{"formula": "amorphous SiO2 with 4.1 OH per nm²", "case": "reaction O-H* + SiH3Cl → O-SiH3* + HCl (first ligand exchange), 1.45 nm² cell", "xc": "transition-state theory on rev-vdW-DF2//r2SCAN+rVV10", "remark": "r2SCAN+rVV10 missed its lab check on barriers; one patch of a glass that a learned potential made", "log10 of the reaction rate per free site (s⁻¹) from the gas phase at 1 Torr and 100 °C": -6.1, "log10 of the reaction rate per free site (s⁻¹) from the gas phase at 1 Torr and 200 °C": -4.7, "log10 of the reaction rate per free site (s⁻¹) from the gas phase at 1 Torr and 300 °C": -3.7, "log10 of the reaction rate per free site (s⁻¹) from the gas phase at 1 Torr and 400 °C": -2.9, "log10(k_f/s⁻¹) at 100 °C starting from the adsorbed pre-reaction complex": -2.4, "log10(k_f/s⁻¹) at 200 °C starting from the adsorbed pre-reaction complex": 0.4}
{"formula": "F-terminated Ge(100)-(2×1) (one F per dimer atom)", "case": "etch step (*Ge)2(*GeF)GeF + HCl(g) → (*Ge)2GeClF + *GeHF (HCl breaking the Ge-Ge dimer bond), 1.28 nm² surface cell", "xc": "transition-state theory on HSE06-D3(BJ)//r2SCAN+rVV10", "remark": "r2SCAN+rVV10 missed its lab check on barriers", "log10 of the reaction rate per free site in s⁻¹ from the gas phase at 1 Torr and 25 °C": -11.5, "log10 of the reaction rate per free site in s⁻¹ from the gas phase at 1 Torr and 250 °C": -5.1, "log10 of the reaction rate per free site in s⁻¹ from the gas phase at 1 Torr and 600 °C": -1.6, "log₁₀[k(25 °C)/s⁻¹] for reaction from the adsorbed complex": -5.9, "log₁₀[k(250 °C)/s⁻¹] for reaction from the adsorbed complex": 2.1, "log₁₀[k(600 °C)/s⁻¹] for reaction from the adsorbed complex": 6.4}